First-principles data

We ran SevenNet-0 (machine-learned potential) on the (110) face of La3IrAu in Cmcm, no. 63 (11.9 Å slab) and found that its surface formation energy is 0.61 J m-2.

We ran HSE03 on the (100) face of Mn2Zr2CGe2 in I4/mmm, no. 139 (7.6 Å slab) and found that its net spin moment is 1.06 Bohr magnetons per atom.

We ran DFT-PBEsol on WSb2S in C2/m, no. 12 and found that its K_0 is 57 GPa.

We ran DFT-HSE06 on the (11-20) face of InAl3As4 in P3m1, no. 156 (10.2 Å slab) and found that its theoretical electronic band gap is 2.03 eV.

When the (100) face of PdAu4Ag3 in I4/mmm, no. 139 (6.1 Å slab) is calculated with DFT-PBEsol, the electronic DOS in a window of about ±0.2 eV centered on the Fermi energy is 0.319 states/eV per atom.

When the neutral B interstitial (B_i) in Ba2Pd3AuSn4 in P-4m2, no. 115 (30 atoms per supercell, pure elements as reference) is calculated with optB88-vdW (remark: doubtful: it includes the strain energy of another functional's geometry), the energy of formation is 2.34 eV.

We ran DFT-HSE06 on the (100) surface of Cd4HgSe5 in I-4m2 (4.3 Å film) and found that its surface formation energy is 0.22 J m-2.

We ran RPA@r²SCAN on Ta2NbB4 in P1, no. 1 and found that its ΔH_mix relative to Ta3B4 (Immm) and Nb3B4 (Immm) is 2.276 meV per atom.

When Ti2Pt9In in P4/mmm, no. 123 is calculated with HISS, the electronic DOS in a window of about ±0.4 eV centered on the Fermi energy is 0.295 states/eV per atom.

When InGaS2 in I4/mcm is calculated with DFT-PBEsol, the atomic volume is 22.3 Å^3/atom.

When neutral antisite Co on the Si sublattice (Co_Si) in YCo2Si2 in I4/mmm, no. 139 (25 atoms per supercell, pure elements as reference) is calculated with DFT-HSE06 (remark: doubtful: it includes the strain energy of another functional's geometry), the energy of formation is 3.83 eV.

When the (0001) face of HfGe2 in P6_222, no. 180 (16.3 Å slab) is calculated with HSEsol (remark: doubtful), the electronic DOS in a window of about ±0.2 eV centered on the Fermi energy is 0.379 states/eV per atom.